Computed values

The (100) facet of monoclinic GeSi3Zr2 (C2) (6.7-Å-thick slab) was studied in GGA-PBE, where its N(E) within ~0.2 eV of EF equals 0.563 states/eV per atom.

Within GGA-PBEsol, the (110) facet of tetragonal InN3ScY (I4mm) (4.7-Å-thick slab) is found to have an E_vac − E_CBM of 2.98 eV.